Compound; Symmetry; System; Functional; Nearest-neighbour distance d_NN of Si (neighbour: Ge), charge +4 [angstrom]; Silicon displacement from the lattice site in the +4 charge state [angstrom]; Nearest-neighbour distance d_NN of Si (neighbour: Se), charge +2 [angstrom]; Silicon displacement from the lattice site in the +2 charge state [angstrom]; Nearest-neighbour distance d_NN of Si (neighbour: Ge), charge 0 [angstrom]; Silicon displacement from the lattice site in the 0 charge state [angstrom]
Ge4Se3S; P-1; Si on Se's site, an ordered alloy, on the 2i site with 3 Ge neighbours at a mean 2.57 Å; DD-RSH-CAM; 2.45; 2.04; 2.43; 0.98; 2.47; 0.19